Simulation summary

| Formula | Space group | System | Functional | Remark | Result | observed |
|---|---|---|---|---|---|---|
| tetragonal SrSmCoO4 | No. 107 | (1 1 0) face, non-spin-polarized | r²SCAN | - | surface energy σ 1.38 J/m2 | - |
| monoclinic Sb3AsTe6 | No. 8 | - | an independent-particle absorption spectrum (r2SCAN+D4, shifted to HSE06's gap) | - | theoretical energy of the absorption threshold above the fundamental gap 0.05 eV; birefringence Δn at 589 nm 1.758; index of refraction n for 589 nm light 5.53 | - |
| monoclinic KAu3In4 | No. 12 | - | r²SCAN | - | D_calc 9.37 g cm⁻³; energy above the lowest-energy combination of other phases 28 meV atom⁻¹; cohesive energy 2.91 eV per atom; N(EF) 0.36 per eV per atom | - |
| La2Be2O5 | C2/c | - | Boltzmann equation in the hybrid HSE06 | - | coherence (tunnelling) conductivity normalised to total κL at 300 K (HSE06 + BTE) 28.01 %; κL anisotropy (max/min) at 300 K from the HSE06 phonon BTE 1.12; smallest principal value of the lattice thermal conductivity tensor at 300 K (HSE06) 2.13 W m⁻¹ K⁻¹; average phonon broadening relative to mode frequency at 300 K from the BTE with the HSE06 hybrid functional 4.68 %; direction-averaged lattice thermal conductivity κ_lat at 300 K from the HSE06 phonon BTE 2.27 W m⁻¹ K⁻¹ | thermal conductivity = 5 W/(m K) (laser rod material) |
| MnO2 | I4/m | - | PBEsol with ACBN0's U's | - | site-averaged ACBN0 Hubbard correction U for the p manifold of the anion with the highest electronegativity 5.8 eV | - |
| Sc4SbTe3 | P63/mmc | (20-21) surface | r2SCAN+rVV10 | - | surface energy σ 0.89 J/m2 | - |
| tetragonal Nb3B2 | No. 127 | - | r²SCAN | - | ρ(300 K) for 8 nm × 8 nm wire (r2SCAN, SOC-corrected where applicable) 18.8 μΩ·cm; τ_Drude (300 K, r2SCAN, SOC-corrected where applicable) 24.5 fs; Ziman resistivity ρe-ph at T = 77 K (r²SCAN plus SOC correction, if any) 0.63 μΩ·cm; plasma frequency (r2SCAN, with any SOC correction) 4.72 eV; temperature coefficient of the phonon-limited resistivity at 300 K (r2SCAN, with any spin-orbit correction) 0.434 % per K; resistivity anisotropy ρ_max/ρ_min (r2SCAN, with any spin-orbit correction) 1.70 | - |
| cubic Re17Fe12 | No. 217 | - | r²SCAN | - | D_calc 16.42 g cm⁻³; energy above the lowest-energy combination of other phases 79 meV atom⁻¹; cohesive energy 6.27 eV per atom; N(EF) 0.62 per eV per atom | - |
| monoclinic Ag2HgGeS4 | No. 7 | - | HSE06 | - | formation energy per atom -0.32 eV per atom | - |
| monoclinic Y3IrGa3 | No. 12 | - | r²SCAN | - | atomic volume 21.9 Å^3/atom | - |
| monoclinic CaSc2Te4 | No. 10 | temperature: 300, mass of: Sc, mass: 128.0 | Boltzmann equation in the hybrid HSE06, with Sc's mass set to 128 | - | coherence fraction κC/κL at 300 K (HSE06 phonon BTE, one element's mass changed) 4.01 %; relative contribution of four-phonon processes to the scattering of heat-carrying modes at 300 K, from the HSE06 Boltzmann transport equation with the atomic mass of one element modified 7.9 %; 50% heat accumulation mean free path Λ50 at 300 K from the Boltzmann transport equation (HSE06, mass substitution on one element) 19.0 nm; a-axis lattice thermal conductivity at 300 K (BTE, HSE06, atomic mass of one element modified) 2.99 W m⁻¹ K⁻¹; b-axis lattice thermal conductivity κ_lat at 300 K with mass substitution on one element (HSE06, phonon BTE) 3.52 W m⁻¹ K⁻¹; lattice thermal conductivity along the c axis at 300 K (BTE, HSE06) with the atomic mass of one element altered 1.92 W m⁻¹ K⁻¹ | - |
| tetragonal praseodymium oxytelluride | No. 139 | gap: HSE06, wavelength: 589, thickness: 500 | r2SCAN with independent particles and HSE06's gap, where absorption reaches 1 per μm | by direct transitions alone, 0.62 eV above the indirect gap | optical absorption edge taken at α = 1 μm⁻¹ 2.97 eV | - |